Task: estimate the HSE06 result for Hf2N2O (space group #1).
Answer: heat of formation -2.32 eV per atom